α-cristobalite SiO2(101) with 4.9 single silanols per nm², O atom (in C3H9HfO3; bonded to C and Hf; accepting an H bond from O; one of 3 alike) of the adsorbed product of the step O-H* + Hf(OMe)4 → O-Hf(OMe)3* + MeOH, coverage 0.61 per nm² by r2SCAN ΔSCF on r2SCAN+rVV10 geometries (remark: its lab check passed, but had no case like this; the product may have lower forms) -> core-level O 1s binding energy (from the vacuum level of the adsorbate-free surface, calibrated to one measured line) 537.20 eV, core-level O 1s binding-energy shift (relative to the substrate's own line) -0.78 eV, initial-state part of the O 1s shift (relative to the substrate's own line) -0.35 eV, final-state (screening) part of the O 1s shift (relative to the substrate's own line) -0.43 eV